DFT-PBE run on Mo5P3S2 (P-6m2) finished: magnetic moment = 0.00 μB/atom
r2SCAN+U run on K2MnVCl6 (Fm-3m) finished: magnetic moment = 0.80 μB/atom
DFT-r2SCAN run on TiWSi (P-62m) finished: magnetic moment = 0.00 μB/atom
DFT-PBE run on Sc4Ir2Ga3 (P-3m1) finished: magnetic moment = 0.00 μB/atom
r2SCAN+rVV10 run on GeH4 (I213) finished: magnetic moment = 0.00 μB/atom
r2SCAN+rVV10 run on Tl4CuO2I2 (Ibam) finished: magnetic moment = 0.00 μB/atom
r2SCAN+rVV10 run on InAl4As5 (C2) finished: magnetic moment = 0.00 μB/atom
DFT-PBE run on BaPb(BO3)2 (R-3) finished: magnetic moment = 0.00 μB/atom
DFT-r2SCAN run on LuMgSn (I4/mmm) finished: magnetic moment = 0.00 μB/atom
DFT-r2SCAN run on Ce2Mn2Co15 (R-3m) finished: magnetic moment = 1.53 μB/atom
DFT-r2SCAN run on MgMnCu4 (F-43m) finished: magnetic moment = 0.69 μB/atom
DFT-PBE run on Cs4PtI2 (Imma) finished: magnetic moment = 0.00 μB/atom
DFT-r2SCAN run on Hg2AsF6 (Cmmm) finished: magnetic moment = 0.00 μB/atom
DFT-PBE run on RbBrCl4 (I4/mcm) finished: magnetic moment = 0.00 μB/atom
DFT-PBE run on CaAlB3 (Pnma) finished: magnetic moment = 0.00 μB/atom
r2SCAN+U run on Cs2Co2O5 (P63) finished: magnetic moment = 0.00 μB/atom
DFT-r2SCAN run on SrCu2ThS4 (Pc) finished: magnetic moment = 0.00 μB/atom
DFT-r2SCAN run on HfMnFeIn (F-43m) (remark: the magnetic order is undecided) finished: magnetic moment = 1.11 μB/atom
r2SCAN+D3 run on Y2NBr3 (C2/m) finished: magnetic moment = 0.00 μB/atom
DFT-r2SCAN run on Ti5S8 (C2/m) finished: magnetic moment = 0.00 μB/atom
DFT-PBE run on NiMn2O4Br (P4/nmm) finished: magnetic moment = 0.88 μB/atom
r2SCAN+U+rVV10 run on BaFeBO4 (P63) finished: magnetic moment = 0.00 μB/atom
r2SCAN+D4 run on BF3 (P63/m) finished: magnetic moment = 0.00 μB/atom
r2SCAN+rVV10 run on K2NaAlP2 (Ibam) finished: magnetic moment = 0.00 μB/atom